ordered Hf0.5Zr0.5O2 (No. 65), As_O, Wyckoff site 4g with 1 Hf and 2 Zr neighbors at an average distance of 2.10 Å by DD-RSH-CAM (remark: an unsure finite-size correction; the carriers may be the host's own; a charge may not be stable; this method missed its lab check) → ε(5+/7+) − Ev 1.21 eV, Ec − ε(5+/7+) 5.31 eV
zinc blende cadmium(II) sulfide, Gd_Cd by HSE06 + a hydrogenic model with r2SCAN's band mass (remark: this method missed its lab check; 4f levels left out) → ε(0/1+) − Ev 2.08 eV, Ec − ε(0/1+) 0.03 eV
corundum-type gallia, Sr_Ga by HSE06 (remark: the carriers may be the host's own; a charge may not be stable; the host's gap may be too narrow; not checked against measurements) → ε(1+/3+) − Ev 0.72 eV, Ec − ε(1+/3+) 3.92 eV
elemental silicon (Si), Sn_Si–Te_Si, spin magnetic moments of 0 and 1 μB in charge states +2 and +1, respectively by DD-r2SCAN → ε(1+/2+) − Ev 0.71 eV, Ec − ε(1+/2+) 0.44 eV
beta-trisilicon tetranitride, O_N–V_N, N sites: CN = 3 to Si, d_avg = 1.73 Å, and CN = 3 to Si, d_avg = 1.74 Å, M = 0 μB (q = -2), 1 μB (q = -3) by r²SCAN (remark: this method missed its lab check) → ε(3-/2-) − Ev 4.40 eV, Ec − ε(3-/2-) 0.59 eV
2H-molybdenum(IV) selenide, Pb_Mo by HSE06 (remark: a less sure level; spin-orbit coupling matters here, and is left out) → ε(1-/0) − Ev 0.52 eV, Ec − ε(1-/0) 0.89 eV, ε(2-/1-) − Ev 1.06 eV, Ec − ε(2-/1-) 0.36 eV
ordered Ga0.875Al0.125As (No. 216), Rh_Ga, atomically ordered alloy, substitution at the 4a Wyckoff site, 4 neighbouring As atoms, average site–As distance 2.46 Å by G0W0 from r2SCAN + r2SCAN relaxation energies (remark: spin-orbit coupling matters here, and is left out; less sure for a partly filled d or f shell; a charge may not be stable; not converged with the cell's size; not checked against measurements) → ε(1+/2+) − Ev 0.09 eV
ordered GeSe0.75S0.25 (No. 2), Br_Se, ordered alloy, Wyckoff position 2i, coordinated by 3 Ge at an average distance of 2.56 Å by HSE06 (remark: a charge may not be stable; this method missed its lab check) → ε(1-/1+) − Ev 1.39 eV, Ec − ε(1-/1+) 0.08 eV
ordered In0.25Al0.75P (No. 215), Si_Al, alloy with ordered site occupancies by HSE06 + a hydrogenic model with r2SCAN's band mass (remark: the host's gap may be too narrow; this method missed its lab check) → ε(0/1+) − Ev 2.32 eV, Ec − ε(0/1+) 0.08 eV
wurtzite ZnO (P63mc), Sn on Zn's site next to interstitial H, net spin 1 μB at charge +2 and 0 μB at charge +1 by HSE06 (remark: one charge is never the lowest (negative U); the pair isn't bound at some charges) → ε(1+/2+) − Ev 0.91 eV, Ec − ε(1+/2+) 1.63 eV
ordered AlSb0.75As0.25 (No. 215), Cu_Al, alloy with ordered site occupancies by r2SCAN+rVV10 with HSE06 band edges + a polaron self-interaction correction (remark: spin-orbit coupling matters here, and is left out; less sure for a partly filled d or f shell; may be too deep; a charge may not be stable; this method missed its lab check) → ε(2-/1-) − Ev 0.97 eV, Ec − ε(2-/1-) 0.45 eV
2H-molybdenum(IV) sulfide, F_S, spin magnetic moments of 0 and 1 μB in charge states +1 and 0, respectively by DD-r2SCAN → ε(0/1+) − Ev 0.56 eV, Ec − ε(0/1+) 0.80 eV
cubic yttrium(III) oxide (No. 206), Ge_Y, Y site surrounded by 6 O atoms averaging 2.28 Å away, m_tot(q = +1) = 0 μB, m_tot(q = 0) = 1 μB by r²SCAN (remark: one charge is never the lowest (negative U); this method missed its lab check) → ε(0/1+) − Ev 3.42 eV, Ec − ε(0/1+) 1.25 eV
tetragonal perovskite barium titanium oxide, Se_O, lattice site of multiplicity 1 and Wyckoff letter b, bonded to 2 Ti, bond lengths averaging 2.05 Å by DD-RSH-CAM (remark: the perfect host is probably unstable at 0 K) → ε(2+/4+) − Ev 1.79 eV, Ec − ε(2+/4+) 2.53 eV, ε(0/2+) − Ev 2.04 eV, Ec − ε(0/2+) 2.28 eV
corundum (aluminium oxide), C_Al–V_O, spin magnetic moments of 2 and 1 μB in charge states -1 and -2, respectively by HSE06 (remark: the same atoms are lower as another defect; it has rearranged away from the named sites) → ε(2-/1-) − Ev 4.61 eV, Ec − ε(2-/1-) 3.50 eV
Zn4SeS3 (P-43m), Si on Zn's site, an ordered alloy by r2SCAN with HSE06 band edges (remark: the host's gap may be too narrow) → ε(0/2+) − Ev 2.08 eV, Ec − ε(0/2+) 0.96 eV
zinc blende Si0.5Ge0.5, Ag_Si, chemically ordered alloy, total spin moment of 1 μ_B in the 0 charge state and 2 μ_B in the -1 charge state by DD-r2SCAN (remark: the spin is unsure) → ε(1-/0) − Ev 0.49 eV, Ec − ε(1-/0) 0.61 eV
HfSiO4 (I41/amd), F on O's site next to N on O's site, in its lowest form at each charge by DD-r2SCAN (remark: its two charges lie on unlike sites or axes; not checked against measurements) → ε(0/1+) − Ev 3.00 eV, dε(+1/0)/dP, referenced to the VBM -5 meV/GPa, d[EC − ε(+1/0)]/dP 29 meV/GPa
4H-carborundum, C_Si–Ga_Si, global-minimum configuration found for each charge state by DD-r2SCAN (remark: its two charges lie on unlike sites or axes; not checked against measurements) → ε(1-/0) − Ev 0.67 eV, dε(0/-1)/dP, referenced to the VBM 0 meV/GPa, d[EC − ε(0/-1)]/dP 3 meV/GPa
zircon (ZrSiO4), Y_Zr–Y_Zr, global-minimum configuration found for each charge state by HSE06 (remark: the pair may not be bound; not checked against measurements) → ε(2-/1-) − Ev 0.76 eV, dε(-1/-2)/dP, referenced to the VBM 1 meV/GPa, d[EC − ε(-1/-2)]/dP 26 meV/GPa
OH on S's site in free-standing monolayer WSSe (Janus 2H) by dielectric-dependent range-separated hybrid r2SCAN (remark: such values missed their lab check) → ε(0/1+) − Ev 1.87 eV, Ec − ε(0/1+) 0.90 eV, (+1/0) transition level referenced to vacuum -4.25 eV, ε(1-/0) − Ev 2.57 eV, Ec − ε(1-/0) 0.19 eV, (0/-1) transition level referenced to vacuum -3.54 eV
ordered In0.5Al0.5P (No. 115), Cr_Al by DD-RSH-CAM (remark: less sure for a partly filled d or f shell; this method missed its lab check) → ε(1-/0) − Ev 0.66 eV, Ec − ε(1-/0) 1.72 eV
CuAu-type In0.5Ga0.5As, Sb_Ga, spin magnetic moments of 0 and 1 μB in charge states +2 and +1, respectively by DD-r2SCAN → ε(1+/2+) − Ev 0.46 eV, Ec − ε(1+/2+) 0.20 eV
rutile magnesium difluoride (No. 136), Pt_i by r2SCAN with HSE06 band edges (remark: a lower state may be missing; spin-orbit coupling matters here, and is left out; less sure for a partly filled d or f shell; an unsure finite-size correction; the carriers may be the host's own; a charge may not be stable; the host's gap may be too narrow) → ε(3+/4+) − Ev 1.07 eV, Ec − ε(3+/4+) 8.40 eV
monoclinic zirconium oxide, Mg_Zr, spin magnetic moments of 1 and 0 μB in charge states -1 and -2, respectively by HSE06 (remark: one charge is never the lowest (negative U)) → ε(2-/1-) − Ev 1.04 eV, Ec − ε(2-/1-) 4.25 eV
ordered Mg0.125Zn0.875Se (No. 216), Nb_Zn, chemically ordered alloy, 4b site, 4 Se neighbors, mean bond length 2.47 Å by G0W0 from r2SCAN + r2SCAN relaxation energies (remark: less sure for a partly filled d or f shell; a charge may not be stable; an unsure finite-size correction; the host's gap may be too narrow; not converged with the cell's size; not checked against measurements) → ε(2+/3+) − Ev 0.47 eV
CH-substituted 1T-HfSe2 single layer, CH on the Se sublattice, free-standing by r2SCAN+rVV10 + SOC (remark: depends on the cell's size; such values missed their lab check) → ε(0/1+) − Ev -0.83 eV, Ec − ε(0/1+) 1.61 eV, (+1/0) transition level referenced to vacuum -6.54 eV
α-quartz germanium oxide (No. 152), Al_Ge, spin magnetic moments of 1 and 0 μB in charge states 0 and -1, respectively by DD-r2SCAN → ε(1-/0) − Ev 2.76 eV, Ec − ε(1-/0) 5.07 eV
nickel interstitial in amorphous ZnSnO3, ensemble mean over amorphous models, lowest-energy site in each by DD-PBE0 on r2SCAN geometries (remark: not checked against measurements; a learned potential made the glass; charge or spin leaves the guest in some cells) → ε(2+/3+) − Ev 0.68 eV
Au adatom on a freestanding WSi2N4 monolayer by r2SCAN+rVV10 + SOC (remark: such values missed their lab check) → ε(0/1+) − Ev -0.35 eV, Ec − ε(0/1+) 2.58 eV, (+1/0) transition level referenced to vacuum -5.57 eV, ε(1-/0) − Ev 0.91 eV, Ec − ε(1-/0) 1.32 eV, (0/-1) transition level referenced to vacuum -4.31 eV
monoclinic HfO2 (P21/c), Y on Hf's site next to a vacancy of O, on the O site with 3 Hf neighbours at a mean 2.08 Å, net spin 1 μB at charge 0 and 0 μB at charge -1 by HISS (remark: this method missed its lab check) → ε(1-/0) − Ev 5.19 eV, Ec − ε(1-/0) 1.38 eV
ordered In0.75Al0.25As (No. 215), Au_Al, alloy with ordered site occupancies by G0W0 from r2SCAN + r2SCAN+rVV10 relaxation energies (remark: spin-orbit coupling matters here, and is left out; less sure for a partly filled d or f shell; a lower state may be missing; not converged with the cell's size; not checked against measurements) → ε(1-/0) − Ev 0.56 eV